Simulation summary

Crystal	Space group	System	Method	Remark	Result
carbon	Fd-3m	iron substitutional (Fe_C), charge +1, spin 1/2, about D2d symmetry, nucleus: C with 3 C at 1.51 Å and 1 Fe at 1.75 Å, 1.75 Å from the atom with the most spin, mean of 4 alike	r²SCAN on HSE06 geometries	in a test radical the isotropic part was over 25% off the all-electron value	¹³C isotropic hyperfine parameter a_iso -20.2 MHz; dipolar ¹³C hyperfine coupling constant T (A∥ = a_iso + 2T) -1.79 MHz
4H-carborundum	-	nitrogen–chlorine complex (N_C–Cl_C), 4H polytype, charge +1, spin 1/2, on the hexagonal site of C and the hexagonal site of C, about C1 symmetry, nucleus: C with 4 Si at 1.83 to 1.91 Å, 1.83 Å from the atom with the most spin	HSE06	-	¹³C isotropic hyperfine parameter a_iso 30.5 MHz; dipolar ¹³C hyperfine coupling constant T (A∥ = a_iso + 2T) 1.66 MHz; spin density integrated over the atom's Voronoi cell 0.029 electrons; s contribution to the site's PAW-sphere spin magnetisation 0.004 electrons; p-projected spin magnetization within the atom's PAW sphere 0.003 electrons